Crystal  Symmetry  System  Theory  Remark  Surface energy σ [J m-2]
Al23VTe13S23  P1  (110) facet  DFT (r2SCAN)  perhaps lowered by a distortion  0.57
YBi3O6  Ia-3  (321) facet  DFT (r2SCAN)  perhaps lowered by a distortion  0.49
TaW2Mo  Pmma  (001) surface  DFT (r2SCAN)  -  3.09
Sc2MnAl3  R-3m  (11-20) surface  DFT (r2SCAN)  -  1.69
Zr3AlGe2Si3  Cmcm  (131) facet  DFT (r2SCAN)  -  1.64
Y2Bi2O  C2/m  (20-1) facet  r2SCAN+rVV10  -  0.64
Pd3AuN  Pm-3m  (100) surface  DFT (r2SCAN)  -  1.23
Li2HoYTe4  P2/m  (101) facet  r2SCAN+rVV10  may be polar  0.57
ThRuZnH2  P63/mmc  (10-11) facet  DFT-PBEsol  -  1.39
Cs3TiS3  C2/m  (010) surface  DFT (r2SCAN)  -  0.26
Ac3Pb4  Cmcm  (001) facet  r2SCAN+rVV10  -  0.79
LiCa2AlSi2  Pmc21  (102) facet  DFT (r2SCAN)  -  0.89
Ba16W7ReO39N  Cm  (20-1) facet  DFT (r2SCAN)  -  0.50
Pt3BiSb2  Cmcm  (190) surface  DFT-PBEsol  -  0.84
NaCd2ScHf2S8  P2221  (100) facet  r2SCAN+rVV10  -  0.50
Li8Th3ZrTe12  P2  (10-1) facet  DFT (r2SCAN)  -  0.34